DFT results

According to r2SCAN, an ordered alloy with Bi substituting for 1 of 8 N atoms in AlN in P6$_{3}$mc, No. 186 (B4 parent lattice, cell formula Al$_{8}$N$_{7}$Bi, cell symmetry P3m1, total charge 0, tensile axis [0001], uniaxial stress conditions) has an interatomic distance of the most elongated Al-N neighbor pair at 9.4% strain in tension of 2.399 Å and an interatomic distance of the most elongated Al-N neighbor pair at 10% strain in tension of 2.441 Å.